{"formula": "atomic Cl adsorbed on bare amorphous HfO2", "case": "coverage 0.84 per nm²", "xc": "r²SCAN+rVV10", "remark": "one small patch, and a learned potential made the glass", "d_min(Cl_ads-Hf_surf) [Å]": 2.52}